Calculated properties

When Ir2Co2PbGeO12 (space group P31m) is calculated with PBEsol (remark: doubtful), the heat of formation is -1.00 eV/atom.
We ran HSE06 on GeSb3 (space group No. 166) and found that its highest Γ-point phonon frequency of the simulation cell is 173.1 cm^-1.
We ran HSE06 on a neutral native Sb interstitial (Sb_i) in AuLa2Pd4Sb3 (space group No. 115) (30 atoms per supercell) and found that its electronic density of states near the Fermi level (within about 0.4 eV) is 0.331 states/eV per atom.
We ran r2SCAN on InNY2(110) surface (space group No. 63) (10.3 Å thick) and found that its electronic density of states near the Fermi level (within about 0.2 eV) is 0.624 states/eV per atom.